DFT results

crystal & symmetry & system & theory & remark & result \\
\hline
Ni$_{12}$BaB$_6$ & R$\bar{3}$m & Si interstitial & r2SCAN & with one B atom pushed out of its site & effective volume of one added silicon atom 16.0 Å³ \\
Hf$_4$SiN$_3$ & P6$_3$/mmc & Si self-interstitial & r2SCAN & - & effective volume of one added silicon atom 11.2 Å³; change in total cell magnetisation on addition of one silicon atom 0.00 Bohr magnetons \\
Ru2Ge3 & Pbcn & interstitial Si & r2SCAN & - & effective volume of one added silicon atom 13.5 Å³; change in total cell magnetisation on addition of one silicon atom 0.00 Bohr magnetons \\